Simulation summary

Formula	System	Method	min. d(B–W), adsorbate B to surface W [Å]	min. d(H–W), adsorbate H to surface W [Å]	Largest-magnitude change in B-H bond length on adsorption (signed) [Å]
BH₃(ads) on clean W(110)	molecular adsorption, coverage 0.88 nm⁻²	r²SCAN+rVV10	2.27	1.95	0.105